Calculated properties

Compound; Space group; System; Theory; Remark; Activation energy of Cu's diffusion in the perfect crystal, in dynamics under a potential corrected by DFT [eV]
KCuSc₂Te₄; P2/m; element: Cu, temperature: 600, vacancies: 0; PET-MAD corrected by r²SCAN+rVV10, by classical dynamics; the mean slope of a curved Arrhenius plot; 0.23